Simulation summary

According to r2SCAN, TcAg<sub>2</sub>Zn (space group P4/nmm) (no spin) has a volume of 15.7 Å³/atom. At the r2SCAN level, Sc2NbO5 (space group Pnnm) shows a calculated band gap of 0.80 eV. At the r2SCAN+U level, LaBiFe<sub>4</sub>O<sub>9</sub> (space group Pmc2<sub>1</sub>) shows a density of 5.82 g/cm³. At the r2SCAN level, TaCoSi<sub>2</sub> (space group Pnma) shows a volume of 12.9 Å³/atom. At the r2SCAN+rVV10 level, ZrAsF (space group P2<sub>1</sub>3) shows a density of 5.76 g/cm³, an energy above competing phases of 341 meV/atom and a cohesive energy of 5.37 eV/atom. According to PBEsol+DMFT at 600 K with a fixed double counting, CoPd<sub>5</sub>CuGaS<sub>2</sub> (space group I-4m2) (double counting: fixed, bands: pbesol, kelvin: 600) has a magnetic ions' share of the states at the poorer edge of the gap by DMFT, taken as 0 if there is no gap or a wide band sets it of 0.00 %. According to r2SCAN, YReFe2B2 (space group R-3m) has a density of 9.09 g/cm³, a cohesive energy of 5.81 eV/atom and a states at Fermi level of 0.568 per eV per atom. At the the RPA on a reaction (on r2SCAN's orbitals, with some energies from r2SCAN+rVV10) level, Sc<sub>2</sub>ZrS<sub>4</sub> (space group Cmmm) (reaction: anode_Li) (remark: from its rivals) shows a mean voltage with Li down to 0.05 V by the RPA of 0.54 V. At the r2SCAN+rVV10 level, Na<sub>2</sub>SeI<sub>6</sub> (space group Fddd) shows a net magnetic moment of 0.00 μB/atom. At the r2SCAN level, Hf<sub>3</sub>CdB<sub>4</sub> (space group P-6m2) shows a net magnetic moment of 0.00 μB/atom. At the r2SCAN+rVV10 level, Sn5Te4 (space group P-43m) shows a formation energy of -0.06 eV/atom. According to r2SCAN+rVV10, PbAu<sub>2</sub>O<sub>5</sub> (space group Pmn2<sub>1</sub>) has a formation energy of -0.50 eV/atom.